Simulation summary

| Compound | Case | Method | Remark | Initial-state O 1s binding-energy shift (relative to its element's mean in the defect-free film) [eV] | Initial-state O 1s binding-energy shift (relative to the same atom without the defect) [eV] |
|---|---|---|---|---|---|
| amorphous InGaZnO4 of low density (5.53 g/cm³) | O atom (neighbours Ga at 1.84 Å (which has 4 O), In at 2.10 Å (4 O), In at 2.14 Å (4 O); 3.48 Å from the defect) at an O vacancy (charge 0; the missing O was bonded to 3 In and 1 Zn; nearest metals In at 1.7 Å, Zn at 2.0 Å, In at 2.5 Å, In at 2.9 Å and In at 2.9 Å) | r2SCAN | not checked against measurements; a learned potential made the glass; with the core hole its sign may differ | 0.47 | 0.50 |